Simulation summary

crystal  system  functional  remark  result
MeCHO adsorbed on amorphous SiO2 with 4.1 OH per nm²  molecular adsorption, coverage 0.69 nm⁻²  r2SCAN+rVV10  one small patch, and a learned potential made the glass; the surface is metastable, as it has a lower form; at best metastable, as a reacted form is lower in r2SCAN+rVV10  shortest H-bond distance r(H···O), surface-donated 1.72 Å; largest change in C-C bond length on adsorption -0.019 Å; largest-magnitude change in C-O bond length on adsorption (signed) 0.019 Å; largest-magnitude change in C-H bond length on adsorption (signed) -0.009 Å
SiMe3(NEt2) adsorbed on Si(100)-(2×1), with one OH and one H on each dimer, and every OH on the same side of the row  molecular adsorption, coverage 0.85 nm⁻²  r2SCAN+rVV10  -  shortest donor-H-to-acceptor distance in O-H···N hydrogen bonds from the surface 1.70 Å; largest-magnitude change in Si-N bond length on adsorption (signed) 0.042 Å; largest-magnitude change in C-N bond length on adsorption (signed) 0.018 Å; largest-magnitude change in Si-C bond length on adsorption (signed) -0.010 Å
SiMe2(OMe)2 adsorbed on hydroxylated α-Al2O3(0001), with 15.3 bridging OH per nm²  molecular adsorption, coverage 0.73 nm⁻²  r2SCAN+rVV10  -  shortest H-bond distance r(H···O), surface-donated 1.95 Å; largest-magnitude change in Si-C bond length on adsorption (signed) -0.012 Å; largest-magnitude change in C-O bond length on adsorption (signed) 0.012 Å
HexSH adsorbed on 4H-SiC(0001), with one OH on each top Si atom  molecular adsorption, coverage 0.56 nm⁻²  r2SCAN+rVV10  an idealized termination  S-H(ads)···O hydrogen bond length (shortest, H···O) 2.15 Å
aniline adsorbed on amorphous Si2N2O with 1.7 NH2, 3.4 OH and 3.4 NH per nm²  coverage 0.85 per nm², intact  r2SCAN+rVV10  one small patch, and a learned potential made the glass; the surface is metastable, as it has a lower form  shortest donor-H-to-acceptor distance in O-H···N hydrogen bonds from the surface 1.60 Å; largest-magnitude change in C-N bond length on adsorption (signed) 0.019 Å; largest-magnitude change in N-H bond length on adsorption (signed) 0.012 Å
aniline adsorbed on Si0.5Ge0.5(100), with OH on each dimer's Si and H on its Ge, on alternate sides of the row  molecular adsorption, coverage 0.82 nm⁻²  r2SCAN+rVV10  one random arrangement of the alloy  shortest donor-H-to-acceptor distance in O-H···N hydrogen bonds from the surface 1.97 Å; largest-magnitude change in C-N bond length on adsorption (signed) 0.022 Å
(3-aminopropyl)triethoxysilane adsorbed on β-Si3N4(0001) with 6.0 F and 6.0 NH per nm²  molecular adsorption, coverage 0.67 nm⁻²  r2SCAN+rVV10  -  shortest H-bond distance r(H···N), surface-donated 2.32 Å; largest-magnitude change in Si-O bond length on adsorption (signed) 0.012 Å
atomic Br adsorbed on TiN(111), with a full layer of NH in the places of the next N  coverage of 1.08 nm⁻²  r2SCAN+rVV10  an idealized termination  shortest donor-H-to-acceptor distance in N-H···Br hydrogen bonds from the surface 2.32 Å
SiMe3(NMe2) adsorbed on Ge(100)-(2×1), with one OH and one H on each dimer, and every OH on the same side of the row  molecular adsorption, coverage 0.78 nm⁻²  r2SCAN+rVV10  -  shortest donor-H-to-acceptor distance in O-H···N hydrogen bonds from the surface 1.67 Å; largest-magnitude change in Si-N bond length on adsorption (signed) 0.034 Å; largest-magnitude change in Si-C bond length on adsorption (signed) -0.016 Å; largest-magnitude change in C-N bond length on adsorption (signed) 0.014 Å